{"compound": "surface obtained by adding 1.5 I atoms per nm² to bare Cu(111)", "system": "recoil ejection of CuI from the surface, kick along the outward normal to the group CuI as a whole with ligands that it shared with its neighbours, which has 9 Cu-Cu and 2 I-Cu bonds to the surface and whose Cu lies 2.22 Å below the highest atom, 0.66 nm² cell at 0 K", "method": "r2SCAN molecular dynamics", "remark": "not checked against measurements", "outward kinetic energy left to the CuI once it has escaped (estimated after a recoil of 5.343 eV) [eV]": 0.11, "outward kinetic energy left to the CuI once it has escaped (estimated after a recoil of 7.077 eV) [eV]": 2.02}